{"compound": "aluminum gallium nitride (Al5GaN6)", "space_group": "#157", "method": "PET-MAD-S 1.6 (machine-learned potential)", "atomic volume [Å^3/atom]": 10.6}
{"compound": "PbHfO2S", "space_group": "P4/mmm", "method": "PBE", "cell parameter a [Å]": 4.128, "cell parameter along the c axis [Å]": 5.197, "density ρ [g/cc]": 8.433, "average nearest-neighbor distance [Å]": 2.342}
{"compound": "Ge2GaSb3Se8", "space_group": "#21", "method": "MACE-MPA-0 (machine-learned potential)", "remark": "without LO-TO splitting", "highest phonon wavenumber at q = 0 (without LO–TO splitting) [1/cm]": 173}
{"compound": "RuPtGeSi", "space_group": "#4", "method": "MACE-MPA-0+D3(BJ) (machine-learned potential)", "atomic volume [Å^3/atom]": 13.8}
{"compound": "PbHgSe2", "space_group": "P-6m2", "method": "r²SCAN+rVV10", "average DOS within approximately ±0.2 eV of the Fermi level [states/eV per atom]": 0.143}
{"compound": "ordered AlP0.75As0.25", "space_group": "#115", "system": "+1.5% isotropic strain within the (001) plane", "method": "mBJ", "remark": "doubtful", "average electron effective mass [m₀]": 0.39}
{"compound": "Mg3CTe", "space_group": "Pm-3m", "method": "PBE0@PBE", "theoretical smallest direct gap [eV]": 2.084}
{"compound": "Be4I5Br3", "space_group": "P1", "system": "-1.5% biaxial strain in the (001) plane, other dimensions held", "method": "PBE+D3(BJ)", "theoretical Eg [eV]": 4.18}
{"compound": "Fe3SO6", "space_group": "#146", "method": "r2SCAN", "cell parameter a [Å]": 5.246, "cell parameter along the c axis [Å]": 15.03, "density ρ [g/cc]": 4.110, "average nearest-neighbor distance [Å]": 1.755}
{"compound": "CoPd3 intermetallic", "space_group": "#221", "system": "at 4 gigapascals", "method": "PBEsol", "atomic volume [Å^3/atom]": 13.4}
{"compound": "VWN2Se2", "space_group": "#123", "system": "+3% isotropic strain within the (001) plane", "method": "PBE+D3(BJ)", "atomic volume [Å^3/atom]": 14.7}
{"compound": "CaCu5-type LaNi5", "system": "+1.6% isotropic strain within the (0001) plane", "method": "WC", "total magnetic moment per atom [Bohr magnetons per atom]": 0.17}